DFT results

We ran r2SCAN+SOC on AgCuBeGeS4 in I-4, tetragonal and found that its volume per atom is 18.5 Å3/atom. When SnGeO4 in Cmmm, orthorhombic is calculated with LDA, the volume per atom is 10.5 Å3/atom. When Zn3MgS2Se2 in R3m, rhombohedral is calculated with CAM-B3LYP+SOC, the volume per atom is 22.2 Å3/atom. When Si7C in P-4m2, tetragonal (biaxially strained by -1.6% in the (110) plane) is calculated with mBEEF, the volume per atom is 16.8 Å3/atom. We ran GGA-PBEsol on Ru5Mo2W in Fmm2, orthorhombic and found that its volume per atom is 14.1 Å3/atom. We ran SevenNet-0 (machine-learned potential) on Ag2ZnPt in P-6m2, hexagonal and found that its volume per atom is 16.5 Å3/atom. When PtLaSb in Cmcm, orthorhombic is calculated with MACE-MPA-0 (machine-learned potential), the volume per atom is 26.1 Å3/atom. We ran r2SCAN-L on Cd2Pt in Fm-3m, cubic and found that its volume per atom is 22.3 Å3/atom.